Computed values

CF/Ge(100)-p(2×2), clean surface with buckled dimers (associative (non-dissociative) adsorption at 0.78 nm⁻²) was studied in rev-vdW-DF2//r2SCAN+rVV10 (remark: the same calculation in r2SCAN+rVV10 missed its lab check; at best metastable, as a reacted form is lower in r2SCAN+rVV10), where its E_ads (negative for stable adsorption) equals -2.58 eV. Within optB88-vdW//rev-vdW-DF2, N(CH3)3 adsorbed on Rh(111) precovered with 11.9 AlF per nm² (1.01 nm² cell) (remark: the same calculation in rev-vdW-DF2 missed its lab check on clean surfaces; the search may have missed a lower arrangement of the layer) is found to have an adsorption energy (negative values indicate binding) of -0.56 eV. Ru(dmbd)(CO)3 adsorbed on Ru(0001) precovered with 7.5 H per nm² (1.59 nm² cell, dmbd: 2,3-dimethylbutadiene) was studied in rev-vdW-DF2 (remark: this method missed its lab check on clean surfaces; a ligand is bound by another atom than usual), where its adsorption energy (negative values indicate binding) equals -3.50 eV. Ir(MeCp)(chd) adsorbed on Ir(111) precovered with 3.7 NH per nm² (1.61 nm² cell, chd: 1,3-cyclohexadiene) was studied in r2SCAN+rVV10//rev-vdW-DF2 (remark: the same calculation in rev-vdW-DF2 missed its lab check on clean surfaces; the search may have missed a lower arrangement of the layer), where its adsorption energy (negative values indicate binding) equals -1.18 eV.